Within PBEsol, a neutral Si interstitial in Hf2ZrNi4Si4 (C2/m) (33-atom cell) is found to have a D(E) averaged from about 0.4 eV below to about 0.4 eV above E_F of 0.408 states/eV per atom.
A neutral vacant O site (Va_O) in MnZnAsO (P4mm) (32-atom supercell) was studied in r2SCAN (remark: doubtful), where its D(E) averaged from about 0.4 eV below to about 0.4 eV above E_F equals 0.296 states/eV per atom.
Within PBEsol, In2FeRuGa2 (Amm2) is found to have a D(E) averaged from about 0.4 eV below to about 0.4 eV above E_F of 0.611 states/eV per atom, a spin polarization near the Fermi level of 10.30 % and a largest on-site spin moment of 0.553 Bohr magnetons.
Co19PdB8P4 (C2/m) was studied in AM05, where its D(E) averaged from about 0.4 eV below to about 0.4 eV above E_F equals 1.055 states/eV per atom, its spin polarization near the Fermi level equals -13.94 % and its largest on-site spin moment equals 0.543 Bohr magnetons.
Cd substituting for Al in Hf3AlN (Cmcm) (1 in 6) was studied in HSE06, where its D(E) averaged from about 0.4 eV below to about 0.4 eV above E_F equals 0.389 states/eV per atom.
A Zn-on-Ni substitution (Zn_Ni) in In₂NiY (Cmcm) (1 out of 8) was studied in HSE06, where its D(E) averaged from about 0.4 eV below to about 0.4 eV above E_F equals 0.313 states/eV per atom.
Within HSE06, F substituting for O (site 1 of 2) in Ba2Ir3O9 (I23) (1 in 18) is found to have a D(E) averaged from about 0.4 eV below to about 0.4 eV above E_F of 0.252 states/eV per atom.
Within r2SCAN, Ti4AuSiN2 (P-6m2) is found to have a D(E) averaged from about 0.4 eV below to about 0.4 eV above E_F of 0.482 states/eV per atom.
Within mBEEF, Ti substituting for Hf (16-fold site) in HfCr3 (C2/m) (1 in 9) is found to have a D(E) averaged from about 0.4 eV below to about 0.4 eV above E_F of 0.795 states/eV per atom.
Sn₂AgAu₇Sb₂ (C2/m) was studied in r2SCAN, where its D(E) averaged from about 0.4 eV below to about 0.4 eV above E_F equals 0.355 states/eV per atom.
Within PBEsol, a neutral vacant Pd site (Va_Pd) (next to 2 Au and 10 Pd) in AuPd₈ (I4/mmm) (27-atom supercell) is found to have a D(E) averaged from about 0.4 eV below to about 0.4 eV above E_F of 1.602 states/eV per atom.
A neutral vacant W site (Va_W) (site 3 of 3) in ordered W₀.₇₅Mo₀.₂₅ (C2/m) (32-atom supercell) was studied in HSE06, where its D(E) averaged from about 0.4 eV below to about 0.4 eV above E_F equals 0.387 states/eV per atom.
Within r2SCAN, a neutral vacant Cu site (Va_Cu) in Cu₂CaSr₂ (P4/mbm) (30-atom supercell) is found to have a D(E) averaged from about 0.4 eV below to about 0.4 eV above E_F of 0.662 states/eV per atom.
A Cd-on-Mg substitution (Cd_Mg) (4-fold site) in Mg₉Si₅ (P6₃/m) (1 out of 18) was studied in PBEsol, where its D(E) averaged from about 0.4 eV below to about 0.4 eV above E_F equals 0.130 states/eV per atom.
Within r²SCAN+D4, neutral interstitial H (Hᵢ) in RbO₈ (P4/mmm) (36-atom supercell) is found to have a D(E) averaged from about 0.4 eV below to about 0.4 eV above E_F of 0.457 states/eV per atom.
Within v2-sregTM, Ga₃AgCa (Fmm2) is found to have a D(E) averaged from about 0.4 eV below to about 0.4 eV above E_F of 0.338 states/eV per atom.
Neutral antisite Y on the Zn sublattice (Y_Zn) in ZnY₄N₃ (P6₃/mmc) (48-atom supercell) was studied in PBEsol, where its D(E) averaged from about 0.4 eV below to about 0.4 eV above E_F equals 0.450 states/eV per atom.
Within r²SCAN+rVV10, Li substituting for Ag in LaAg4Zn (F-43m) (1 in 16) is found to have a D(E) averaged from about 0.4 eV below to about 0.4 eV above E_F of 0.433 states/eV per atom.
A neutral vacant Ti site (Va_Ti) (14-fold site) in PdCoTi₄ (P4/mmm) (24-atom supercell) was studied in PBEsol, where its D(E) averaged from about 0.4 eV below to about 0.4 eV above E_F equals 1.013 states/eV per atom, its spin polarization near the Fermi level equals -0.81 %, its cell spin magnetic moment equals 2.888 Bohr magnetons and its largest on-site spin moment equals 0.675 Bohr magnetons.
Al₄CoFe₂ (I4/mmm) was studied in LDA (remark: doubtful: the average over energy may be far from the value at the Fermi level itself, and can even change the other way), where its D(E) averaged from about 0.4 eV below to about 0.4 eV above E_F equals 0.761 states/eV per atom.
Within HSE06, a Cu-on-Ag substitution (Cu_Ag) in Ag₂Au₂Sr (I4/mmm) (1 out of 10) is found to have a D(E) averaged from about 0.4 eV below to about 0.4 eV above E_F of 0.292 states/eV per atom.
A Si-on-As substitution (Si_As) in NiAs-type aluminum arsenide (1 out of 36) was studied in HSE06, where its D(E) averaged from about 0.4 eV below to about 0.4 eV above E_F equals 0.173 states/eV per atom.
Within HSE06, neutral antisite Co on the Ge sublattice (Co_Ge) in Co₆BGe₂ (P-62m) (27-atom supercell) (remark: doubtful: the cells may be in different spin or electronic states, so their differences needn't come from the stated change) is found to have a D(E) averaged from about 0.4 eV below to about 0.4 eV above E_F of 0.235 states/eV per atom and a spin polarization near the Fermi level of -36.71 %.
Within HSE06, Ni₂PtCo (P4/mmm) (remark: doubtful: the cell isn't fully relaxed) is found to have a D(E) averaged from about 0.4 eV below to about 0.4 eV above E_F of 0.279 states/eV per atom, a spin polarization near the Fermi level of -36.96 %, a Hill-averaged shear modulus G_H of 81.28 GPa, a VRH-averaged elastic modulus E of 211.2 GPa, a C11 of 253.4 GPa and a C12 of 175.6 GPa.